At the r2SCAN on r2SCAN+rVV10 geometries level, an N atom (bonded to 3 H, and to Co of the surface) of intact adsorbed NH3 on bare Co(0001) surface (surface coverage 1.19 nm⁻²) shows a Bader charge of N (ground state) of -1.21 e, a Bader charge of N (with the core hole, counting its charge) of -1.33 e and an adsorbate's gain of Bader electrons with the core hole (which overstates the charge transfer) of 0.47.
At the RPBE on rescaled r2SCAN geometries level, an extra B atom in amorphous Ti42Si8N50 (mean over cells, without zero-point energy) (remark: not checked against measurements; a cell of the glass isn't fully settled; the settled glass's own saddles weren't calculated, which makes the barrier unsure; an unconverged hop may be higher; for H in metallic glasses such barriers are mostly above the measured ones; a learned potential made the glass) shows an activation energy of permeation (per atom, from α-rhombohedral B) of 2.02 eV.
At the PBEsol level, the germanium impurity atom on the (111) facet of cubic copper (Fm$\bar{3}$m) (non-reconstructed (557) slab, (100)-type close-packed steps, terraces 12.4 Å across, Ge_ad in a terrace hcp site, line density 1/(7.6 Å) parallel to the step) shows a height above the unrelaxed terrace of 1.79 Å and a shortest Ge-Cu distance of 2.36 Å.
According to PBE0-D3(BJ), the gas-phase reaction CH2CCHCHCHCCH → CHCCHCCHCCH + H2 (remark: not checked against measurements) has a reaction enthalpy at 298 K of 227.7 kJ/mol and a reaction entropy at 298 K and 1 bar of 128 J/(mol K).
At the optB88-vdW on rev-vdW-DF2 geometries level, an ordered monolayer of the phosphonic acid C12H27O3P (R-PO(OH)2 → RPO3H* + H*, R = dodecyl, H* on a surface anion) on clean AlN(10$\bar{1}$0) surface (remark: not checked against measurements; a small difference, which magnifies errors; at one density or more, protons moved, so the layer isn't quite the equation's product) shows a reaction energy per added molecule (on going from 2.59 to 3.24 per nm², negative if favourable) of -8.3 eV.
At the r2SCAN+rVV10 level, layered hexagonal (held flat) AlN with Y on 8.33% of the cation sites (clamped to the wurtzite phase's (0001) plane at -3% biaxial strain, one quasi-random Al44Y4N48 cell) (remark: the same calculation in HSE06 missed its lab check) shows a calculated band gap (counting any defect levels) of 2.7 eV.
At the optB86b-vdW level, the AbA CaC AbA BcB stacking configuration of 4-layer WSe$_{2}$ (stacking listed bottom to top, anions in uppercase) (remark: not checked against measurements; sensitive to the choice of valence shells) shows an interlayer binding energy (per interface) of 24.79 meV/Å².
According to ωB97M-V//r2SCAN+rVV10, the reaction Al(C2H5)2* + F* + C2H6(g) → Al(C2H5)3* + HF(g) at a top Al atom (originally bonded to 6 F) on 6-coordinate surface site on α-AlF$_{3}$(01$\bar{1}$2) (periodic surface cell, 1.92 nm² in area) (remark: not checked against measurements; a state may be metastable) has a reaction energy of the ligand's uptake of 3.21 eV.
At the RPBE//r2SCAN+rVV10 level, the ligand transfer F* + Zn(acac)2 → acac* + ZnF(acac), which hands acac to a top Si atom (originally bonded to 3 O and 1 F) on α-cristobalite SiO$_{2}$(101) at a surface fluorine density of 4.9 nm⁻² (periodic surface cell, 1.63 nm² in area) (remark: not checked against measurements) shows an adsorption energy before reaction (negative if bound) of 0.53 eV and a reaction energy (from the separated reactants to the separated products) of 1.42 eV.
According to DD-PBE0 on HSE06 geometries, Li substituting for Ga neighboring Sc substituting for Ga (Li$_\text{Ga}$–Sc$_\text{Ga}$) in wurtzite gallium(III) nitride (P6$_{3}$mc) (charge -1, spin 1/2, about C1 symmetry, nucleus: Ga with 4 N at 1.93 to 1.95 Å, 1.94 Å from the atom with the most spin, the higher in isotropic coupling's size of 2 such) (remark: the isotropic part lacks core polarization) has an isotropic ⁶⁹Ga hyperfine coupling a of -95.8 MHz and an axial ⁶⁹Ga hyperfine coupling b (A∥ = a + 2b) of -0.89 MHz.
According to DD-PBE0 on HSE06 geometries, B substituting for C neighboring B substituting for C (B$_\text{C}$–B$_\text{C}$) in 3C-silicon carbide (3C polytype, charge +1, spin 1/2, about Cs symmetry, nucleus: Si with 2 C at 1.83 to 1.84 Å and 2 B at 1.98 Å, 1.98 Å from the atom with the most spin) (remark: probably depends on the cell's size) has a net spin on the atom (in its Voronoi cell) of 0.001 electrons.
At the LC-ωPBE level, an As dangling bond (backed by two Ga and one As) near the interface of Al2O3 on As-terminated GaAs(001) (1.2 Å into the GaAs from interface 1, the upper As-terminated (001) face of GaAs against Al2O3, total charge 0, reaction: As• + H2 → As-H + H) (remark: one path at one site in one model; the dangling bond's spin starts on another atom; not checked against measurements) shows a reaction energy from separated reactants to separated products of 1.45 eV.
According to RPBE//rev-vdW-DF2, Ir(cyclo[CCH$_{2}$CH$_{2}$CHCHCH$_{2}$CH$_{2}$CH])(a) → Ir(a) + cyclo[CCH$_{2}$CH$_{2}$CHCHCH$_{2}$CH$_{2}$CH](a) on the Ir(111) facet precovered by N at 3.9 per nm² (slab area 1.03 × 10⁻¹⁴ cm² per cell) (remark: a lower path may have been missed; DFT didn't follow the whole path; the saddle is mainly another motion than the bond's breaking) has an activation barrier from the adsorbed reactant of 3.30 eV.
According to PBEsol on HSE06 geometries, a vacancy on the B sublattice neighboring interstitial H (V$_\text{B}$–H$_\text{i}$) in cubic boron nitride (charge q = 0, electron spin 1, symmetry ≈ C_3v) has a net spin on all the B atoms of 0.04 electrons, a net spin on all the H atoms of 0.04 electrons and a net spin on all the N atoms of 1.92 electrons.
According to rev-vdW-DF2, an ordered monolayer of the sulfonic acid C12H26O3S (R-SO3H → RSO3* + H*, R = dodecyl, H* on a surface anion) on uncovered (110) surface of TiO$_{2}$ with the rutile structure (surface density 3.49 molecules per nm², 2 in each cell) (remark: not checked against measurements; sensitive to the slab's thickness) has a reaction energy per molecule (from the uncoated surface and the gas, negative if favourable) of -2.84 eV and a reaction energy per area (from the uncoated surface and the gas, negative if favourable) of -9.9 eV/nm².
At the r2SCAN+rVV10//rev-vdW-DF2 level, the dissociation of adsorbed Al(CH$_{3}$)$_{2}$Cl into adsorbed Al(CH$_{3}$)$_{2}$ and Cl on Al/Ir-terminated IrAl(110) with 9.8 preadsorbed F atoms per nm² (slab area 1.02 × 10⁻¹⁴ cm² per cell) (remark: the same calculation in rev-vdW-DF2 missed its lab check on clean surfaces' barriers; the layer has a lower arrangement that the search missed; the saddle has no imaginary mode on a rigid slab; the surface itself rearranges; the layer rearranges into a higher form than its reference, and a lower one may exist; the search may have missed a lower arrangement of the layer; may include a further rebuilding of the surface) shows an energy of the transition state relative to the gas-phase reactant of -2.98 eV.